| Formula | Space group | System | Theory | Remark | Result |
|---|---|---|---|---|---|
| (101̄0) face of GaN whose topmost Ga atoms each carry one NH₂ and whose topmost N atoms each carry one H | - | band of the N-H stretch of weakly hydrogen-bonded NH bonded to three Ga (one mode per cell) at the reacting site before the step N-H* + SiMe3(NMe2) → N-SiMe3* + HNMe2, 1.0 nm² cell | DFT-PBEsol | not checked against measurements | surface-normal component of the infrared intensity per cell 13 km/mol |
| interstitially incorporated Ni in amorphous LaAlO₃ | - | mean over cells' lowest sites | r²SCAN+rVV10 on r²SCAN geometries | not checked against measurements; a learned potential made the glass; charge or spin leaves the guest in some cells | (0/−) CTL above the VBM 3.87 eV |
| reaction Ru(cymene)(chd)* → Ru(chd)* + cymene* on Ru(0001) precovered with 5.7 NH per nm² | - | 1.59 nm² cell, chd: 1,3-cyclohexadiene, cymene: p-cymene | RPBE//rev-vdW-DF2 | the path may rise further; any barrier to entering the layer is left out; only an estimate, as no saddle converged | transition-state energy referenced to the vapour-phase reactant 2.47 eV |
| N(SiH3)3/bare GaAs(110) | - | coverage 0.74 per nm², intact | r²SCAN+rVV10 | - | length of the shortest adsorbate-to-surface H-Ga bond 2.08 angstrom; largest Δd(Si-H) on adsorption 0.035 angstrom; largest Δd(Si-N) on adsorption 0.024 angstrom |
| WC | P-6m2 | F migration by the interstitial mechanism, on the way F takes a site of C and pushes that atom out, at the highest saddle for diffusion in three dimensions, F next to 4 W and 3 C, host C displaced off the lattice sites | DFT-r2SCAN | - | net Bader charge of fluorine -0.77 e; fluorine atomic volume V from Bader partitioning 6.9 Å^3 |
| α-Ga2O3 (R-3c) with Mo on 3.12% of the Ga sites (1.3×10²¹ cm⁻³) | - | periodic array of neutral dopants, at the undoped r2SCAN lattice, no spin-orbit coupling | TASK on r²SCAN geometries | not checked against measurements; other states lie between the host-like edges | calculated gap between occupied and unoccupied bands of the doped supercell at the sampled k-points 1.629 eV |
| a-InGaZnO (In:Ga:Zn = 1:3:6) | - | O atom (neighbours Ga at 1.86 Å (which has 4 O), Zn at 1.97 Å (5 O), Zn at 2.03 Å (4 O), Zn at 2.07 Å (4 O)), defect-free, quenched sample 6, 1 eV broadening, energy scale calibrated to ZnO's measured peak | LAK with a full core hole on r²SCAN geometries | not checked against measurements; a learned potential made the glass | absorption cross-section at the only O K-edge peak 1.22 Mb |
| amorphous Al₂O₃ surface carrying 7.2 × 10¹⁴ OH/cm² | - | band of the O-H stretch of weakly hydrogen-bonded OH bonded to Al (one mode per cell) at the reacting site after the step O-H* + HfCl4 → O-HfCl3* + HCl, 1.1 nm² cell | rev-vdW-DF2 | not checked against measurements; one small patch, and a learned potential made the glass; other bonds also changed, which the equation doesn't show; the product may have lower forms | surface-normal component of the infrared intensity per cell 0.6 km/mol |